- IrH(PF3)2 adsorbed on Ir(111): rev-vdW-DF2 (remark: some starts fell apart, so it may be short-lived) shortest iridium-iridium bond from adsorbate to surface 2.60 angstrom, shortest interfacial H–Ir bond, adsorbate H to surface Ir 1.89 angstrom, internal Ir-P bond length of the adsorbate 2.19 angstrom, longest F-P bond length in the adsorbate 1.58 angstrom, internal Ir-H bond length of the adsorbate 1.70 angstrom